Task: estimate the PBEsol+DMFT result for Hf3Ta2Co2 (#12) (pressurized to 8 GPa).
Answer: long-time d-shell moment in the paramagnet (maximum over sites) 0.117 μ_B, maximum instantaneous local moment of a d shell 1.416 μ_B and effective mass enhancement 1.099

Task: estimate the rVV10 result for C6H14O5 (#5) (pressurized to 3 GPa).
Answer: conduction-band effective mass 3.27 m0

Q: What does DFT-r2SCAN give for YF3 (#194)?
A: The computed direct gap Eg,dir is 8.349 eV.

Q: What does PET-OMat-S (machine-learned potential) give for Ti4NiGaN2 (#187) (-1.5% strain applied along the [1-100] axis)?
A: The average volume per atom is 12 Å³ per atom.